DFT results

According to hybrid DFT (HSE06), near-interface V_Ge in a SiO2/Si0.5Ge0.5(001) stack (Si0.5Ge0.5 strained to the Si lattice) (6.4 Å into Si0.5Ge0.5 from interface 1, local environment 2 Ge + 2 Si) (remark: one site in one model; this method missed its lab check) has an isotropic Si-29 hyperfine coupling of the atom with the most spin (charge state -3) of -354.1 MHz.
According to r2SCAN on r2SCAN+rVV10 geometries, an F atom (bonded to 3 La of the surface) of reacted ClF3 (split into ClF (on La) and 2 × F (on La)) on pristine (0001) facet of hexagonal-phase La2O3 (surface coverage 0.83 nm⁻²) (remark: other products may be lower) has a Bader charge of F (ground state) of -0.81 e.
At the optB88-vdW//rev-vdW-DF2 level, H loss from cyclo[C(CF3)CHC(CF3)OSiHO]* to the surface, giving cyclo[C(CF3)CHC(CF3)OSiO]* + H*, on Ir(111) (remark: not checked against measurements) shows a reaction energy (each species adsorbed separately) of 0.25 eV.
According to HSE06 on r2SCAN+rVV10 geometries, a free-standing (110) slab of tetragonal (P42/nmc) HfO2 with 8 cation layers (Miller indices referred to a 3.6 × 3.6 × 5.2 Å cell, clean surface) (remark: not checked against measurements; it may have no barrier to the lower form; only metastable; the k-mesh can miss a band edge) has an ionisation energy (face with the higher vacuum level) of 8.26 eV, an ionisation energy (face with the lower vacuum level) of 8.18 eV, an electron affinity (face with the higher vacuum level) of 3.04 eV and an electron affinity (face with the lower vacuum level) of 2.96 eV.
According to harmonic transition-state theory on r2SCAN+rVV10//rev-vdW-DF2, the reaction AlCpCl* → AlCl* + (Cp)* on Al-terminated NiAl(100) (remark: the same calculation in rev-vdW-DF2 missed its lab check on barriers) has a log10 of the backward rate constant in s⁻¹ (300 °C, per site at unit coverages) of -5.3.
According to B3LYP-D4/C-PCM, the first transition state in the aqueous cleavage of the Si-O bond of Si(OH)3-OGe(OH)3 (a cluster model of SiGe's oxide) by HO2⁻ (keeping its O-O bond) (3 further explicit waters, etchant at 1 mol/L, associative path; at this point: Si-O forms) has a Si-O distance (bond to the leaving group) of 1.639 Å, a magnitude of the imaginary frequency of 156 cm-1, a Si-O distance (forming bond) of 2.383 Å and an angle between the forming bond and the bond to the leaving group of 83 degrees.
According to hybrid DFT (HSE06), interstitial O atom in the vicinity of the a-HfO2/a-InGaZn4O7 interface (interface 2, depth 0.1 Å (a-InGaZn4O7), coordinated by 2 O at charge +2 and by 1 Ga, 1 Hf, 1 Zn at charge -2) (remark: one site in one model; a metastable level; not converged with the cell's size; this method missed its lab check) has a transition level above valence band of amorphous InGaZn4O7 (-1/-2) of 1.20 eV, a transition level below conduction band of amorphous InGaZn4O7 (-1/-2) of 1.27 eV, a transition level above valence band of amorphous HfO2 (-1/-2) of 1.22 eV and a transition level below conduction band of amorphous HfO2 (-1/-2) of 4.34 eV.
According to r2SCAN ΔSCF, an O atom (of a hydroxyl; neighbours Zn at 1.99 Å (which has 4 O), Zn at 2.15 Å (4 O), Zn at 2.18 Å (5 O); H at 0.997 Å; 1.0 Å from the defect) at interstitial H (charge +1; as a hydroxyl; nearest metals Zn at 2.2 Å, Zn at 2.4 Å, Zn at 2.6 Å, Zn at 2.7 Å and In at 2.8 Å) in In-Zn-O in the amorphous phase (In:Zn at. ratio 1:5) (remark: a learned potential made the glass; without the cell's charged background, about 0.2 eV higher per unit of positive charge) has a core-level O 1s binding-energy shift (relative to its element's mean in the defect-free film) of 1.32 eV.
At the r2SCAN+rVV10 level, adsorbed PH3 on a bare monoclinic WO3 (001) surface (coverage 0.92 × 10¹⁴ cm⁻², molecular state) shows a net Bader charge on the adsorbate of 0.17 e and a vacuum level shift on adsorption of -0.63 eV.
According to RPBE on rescaled r2SCAN geometries, phosphorus hopping between interstitial positions in IrSi in No. 62 (at the energy minimum P displaces one Si atom and sits on its lattice site) (remark: not checked against measurements; the lowest interstitial has a host atom off its site, which may take a high barrier to reach; in the undisturbed crystal it would dissolve less, bind to vacancies more strongly and perhaps move faster; one hop wasn't confirmed by a DFT saddle, so a barrier may be higher) has a migration barrier for diffusion within the (001) plane (without zero-point energy) of 1.38 eV and a migration barrier for diffusion within the (001) plane (with zero-point energy from r2SCAN) of 1.36 eV.
According to rev-vdW-DF2, the band of the bend of OH bonded to Hf and Si (one mode per cell) at the reacting site before the step O-HfCl3* + H2 → O-HfHCl2* + HCl (earlier: HfCl4 binds at O-H and loses Cl as HCl) on α-cristobalite SiO2(101) with 4.9 single silanols per nm² (1.6 nm² cell) (remark: such values missed their lab check in r2SCAN+rVV10) has a harmonic wavenumber of 1123 cm-1.
According to LAK on r2SCAN geometries, an O atom (bonded to 4 Zn; 3.90 Å from the defect) at interstitial H (charge -1; as H on metal; nearest metals Zn at 1.6 Å, Zn at 1.7 Å, Zn at 3.1 Å, Zn at 3.5 Å and Ga at 3.5 Å) in amorphous Ga-Zn oxide (Ga:Zn = 1:5) (remark: such values missed their lab check; a learned potential made the glass; usually not the lowest form at this charge; includes a lasting rearrangement of the glass) has a quadrupole coupling C_Q of ¹⁷O of -1.97 MHz.
At the hybrid DFT (HSE06) level, near-interfacial V_O defect with one S atom added, a-Al2O3 on a-InGa3Zn2O8 (0.7 angstroms inside the Al2O3 (amorphous) from interface 1) (remark: one site in one model; one charge is only metastable; the passivant doesn't stay bonded at the defect; includes a wider rearrangement of the stack; an unsure charge correction; its depth differs with its charge; this method missed its lab check) shows a transition level above valence band of amorphous InGa3Zn2O8 (+6/+5) of 2.97 eV.
At the hybrid DFT (HSE06) level, Cl on O's site in amorphous In-Ga-Zn oxide (In:Ga:Zn = 1:2:1) (at an O site originally bonded to Ga at 1.84 Å, Ga at 1.87 Å, Zn at 2.33 Å) (remark: a learned potential made the glass; not checked against measurements; one site in one model) shows a Fermi level, counted upwards from the conduction band minimum, at which the ion takes two electrons and parts into a neutral O vacancy and a distant ion (charge +1) of 0.76 eV.
According to ωB97M-V//ωB97X-D3(BJ), the homogeneous gas reaction in which ScBr3 and SiH(CH3)3 swap ligands to yield ScHBr2 and SiBr(CH3)3 (remark: not checked against measurements) has a reaction enthalpy at 298 K of 102.6 kJ/mol, a Gibbs energy of reaction at 100 °C and 1 bar of 96.9 kJ/mol, a Gibbs energy of reaction at 200 °C and 1 bar of 94.5 kJ/mol, a Gibbs energy of reaction at 300 °C and 1 bar of 92.0 kJ/mol and a Gibbs energy of reaction at 400 °C and 1 bar of 89.2 kJ/mol.
According to ωB97X-D3(BJ), an intermediate of the gas-phase ligand exchange Pt(CH3)3Cp + Zn(C2H5)2 → Pt(C2H5)(CH3)2Cp + Zn(C2H5)(CH3) (singlet state, old and new bonds both present) has a Zn-C distance (bond that the reaction forms) of 2.19 Å and a Zn-C Mayer bond order (bond that the reaction forms) of 0.49.